{"compound": "clean W(110) surface", "system": "reaction [C2H3O2]* + WF6 → F* + [C2H3O2]WF5* at a full inhibitor layer of acetic acid (bound by AcOH → C2H3O2* + ½ H2; 7.4 per nm²), less one molecule per cell,, 1.48 nm² supercell, gas pressure 10 Pa", "method": "transition-state theory on r²SCAN+rVV10", "remark": "not checked against measurements; a higher saddle may lie on the way; an unconfirmed saddle; the adsorbed precursor is ionized, so this holds only at about one per cell; the product can fall back, so it assumes a further step that takes 1 s; with estimated vibrations", "log10 of the net rate per site in s⁻¹, ignoring competing reactions (250 °C)": -16.4, "log10 of the net rate per site in s⁻¹, ignoring competing reactions (400 °C)": -13.0, "log10 of the net rate per site in s⁻¹, ignoring competing reactions (550 °C)": -12.4}
{"compound": "amorphous HfO2 surface bearing 6.7 OH groups per nm²", "system": "reaction [C2H4S2]H* + Hf(NMe2)4 → [C2H4S2]Hf(NMe2)3* + HNMe2 (Hf(NMe2)4 = tetrakis(dimethylamido)hafnium) at a full inhibitor layer of 1,2-ethanedithiol (bound by ethanedithiol + OH* → C2H5S2* + H2O; 3.3 per nm²), A = 1.19 nm² per cell", "method": "r²SCAN+rVV10", "remark": "one patch of a glass that a learned potential made", "reacting H-N distance at the transition state [Å]": 1.57, "reacting Hf-S distance at the transition state [Å]": 2.95, "reacting S-H distance at the transition state [Å]": 1.51, "reacting Hf-N distance at the transition state [Å]": 2.14}
{"compound": "bare Ru(0001) versus α-cristobalite SiO2(101) with 4.9 OCH3 per nm²", "system": "initial uptake of RuO4 with no inhibitor, precursor at 10 Pa", "method": "transition-state theory on rev-vdW-DF2//r²SCAN+rVV10 (no better than guessing on published processes)", "remark": "this method missed its lab check on sticking probabilities; first steps on ideal surfaces, not a film's selectivity; this approach missed its lab check on selectivity; uptake on Ru(0001) may be too high", "log10 of the uptake rate on Ru(0001) over that on methoxylated cristobalite (150 °C)": 10.9, "log10 of the uptake rate on Ru(0001) over that on methoxylated cristobalite (250 °C)": 9.7, "log10 of the uptake rate on Ru(0001) over that on methoxylated cristobalite (350 °C)": 8.9}
{"compound": "clean Ru(0001) surface", "system": "reaction [C8H17S]* + HfCp(NMe2)3 → NMe2* + [C8H17S]Hf(C5H5)(NMe2)2 (HfCp(NMe2)3 = (cyclopentadienyl)tris(dimethylamido)hafnium) at a full inhibitor layer of 1-octanethiol (bound by OctSH → C8H17S* + ½ H2; 5.7 per nm²), less one molecule per cell,, 1.57 nm² supercell, gas pressure 10 Pa", "method": "transition-state theory on rev-vdW-DF2//r²SCAN+rVV10", "remark": "not checked against measurements; from a constrained structure, not a true saddle; the final products' energy is unknown; the reference layer relaxed to a lower form; with estimated vibrations", "log10 of the net rate per site in s⁻¹, ignoring competing reactions (150 °C)": -71.0, "log10 of the net rate per site in s⁻¹, ignoring competing reactions (250 °C)": -58.8, "log10 of the net rate per site in s⁻¹, ignoring competing reactions (350 °C)": -50.4}
{"compound": "amorphous MoO3 with 4.1 OH/nm² (model of the native oxide on Mo)", "system": "reaction Mo(MeCp)(CO)2(NO) → Mo(MeCp)(CO)(NO)* + CO (Mo(MeCp)(CO)2(NO) = dicarbonyl(methylcyclopentadienyl)(nitrosyl)molybdenum), A = 1.46 nm² per cell", "method": "r²SCAN+rVV10", "remark": "this method missed its lab check on barriers; from a constrained structure, not a true saddle; one patch of a glass that a learned potential made", "activation barrier (from the adsorbed state) [eV]": 0.63, "transition-state energy (relative to the separated reactants) [eV]": -0.49}
{"compound": "amorphous Si3N4 with 4.3 NH2 and 4.3 NH per nm², carrying the product of RuCpEt(CO)2 → RuC9H10O2* (with new covalent bonds)", "system": "reaction Ru(C5H5)Et(CO)2* + H2 → RuHEt(CO)2* + CpH, 1.16 nm² cell", "method": "ωB97M-V//r²SCAN+rVV10", "remark": "not checked against measurements; its edge-sharing tetrahedra may be unusually reactive; one patch of a glass that a learned potential made; the reference surface relaxed to a lower form; the slab has a lower form", "activation barrier (from the adsorbed state) [eV]": 2.20, "transition-state energy (relative to the separated reactants) [eV]": 2.08, "reaction energy (from the separated reactants to the adsorbed products) [eV]": 1.25, "reaction energy (from the separated reactants to the separated products) [eV]": 2.05, "desorption energy of the gaseous product [eV]": 0.79}
{"compound": "clean TiN(100) surface", "system": "reaction C12H28NSi* + H2 → SiMe2(nOct)(NMe2) + H* at a full inhibitor layer of (dimethylamino)dimethyl(octyl)silane (bound by SiMe2(nOct)(NMe2) → SiC12H28N* + ½ H2; 1.1 per nm²), 1.78 nm² supercell, gas pressure 10 Pa", "method": "transition-state theory on r²SCAN+rVV10", "remark": "this method missed its lab check on layers' densities and losses; the reference surface relaxed to a lower form", "Arrhenius activation energy of desorption of the gaseous product (250 °C) [eV]": 2.13, "log10 of the prefactor of desorption of the gaseous product in s⁻¹ (250 °C)": 20.8, "log10 of the rate constant of desorption of the gaseous product in s⁻¹ (250 °C)": 0.2}
{"compound": "bare WC(0001), ending in W", "system": "reaction Hf(NMe2)4 → C8H23HfN4* + H* (by C-H scission; Hf(NMe2)4 = tetrakis(dimethylamido)hafnium) at a full inhibitor layer of aniline (bound by aniline → C6H6N* + ½ H2; 3.4 per nm²), less one molecule per cell,, 0.88 nm² cell", "method": "rev-vdW-DF2//r²SCAN+rVV10", "remark": "not checked against measurements; crowded by its periodic images; the layer has a lower form", "activation barrier (from the adsorbed state) [eV]": 0.46}